Compound  Space group  System  Method  Result  experimental value
Al₂CoNi  Pm  +0.8% biaxial strain in the (001) plane  PBEsol  lattice constant a 4.345 Å; lattice constant b 2.788 Å; lattice constant c 8.060 Å; density 5.857 g/cm³; mean distance to the nearest neighbour 2.420 Å; shortest distance from Co to its first shell of neighbours 2.354 Å  -
cubic perovskite MgO₃Sn  -  at 10 GPa  PBEsol  lattice constant a 3.919 Å; density 5.270 g/cm³; mean distance to the nearest neighbour 2.122 Å; mean distance from the Mg site to its 12 nearest neighbours 2.771 Å  -
MoB-type BW  -  -0.8% biaxial strain in the (001) plane  r2SCAN  lattice constant a 3.108 Å; lattice constant c 17.02 Å; density 15.73 g/cm³; mean distance to the nearest neighbour 2.091 Å; shortest distance from W to its first shell of neighbours 2.305 Å; longest distance from W to its first shell of neighbours 2.506 Å  unstrained BW (tetragonal, I41/amd): density = 15730 kg/m³; unstrained BW (α-MoB type, tetragonal, I41/amd): a = 3.115, c = 16.92 Å
N₃NbTi₂  C2/m  -2% biaxial strain in the (001) plane  PBEsol  lattice constant a 15.34 Å; lattice constant b 2.950 Å; lattice constant c 5.317 Å; density 6.721 g/cm³; mean distance to the nearest neighbour 2.094 Å; shortest distance from Ti to its first shell of neighbours 2.068 Å  -